First-principles data

compound	symmetry	case	method	remark	defect formation energy [eV]
Hf2Zr2S5Se3	Pm	neutral S-on-Se antisite (site 3 of 3), 24-atom cell, from the pure elements	LDA	doubtful: it includes the strain energy of another functional's geometry	-0.61